Simulation summary

According to r2SCAN meta-GGA, the (010) surface of KCuZrSe3 (Cmcm) (remark: may be polar) has a surface energy σ of 0.67 J m-2.
At the r2SCAN meta-GGA level, a (01-12)-oriented surface of Mg₈Si₇PoF₄₈ (No. 148) (remark: perhaps lowered by a distortion) shows a surface energy σ of 0.76 J m-2.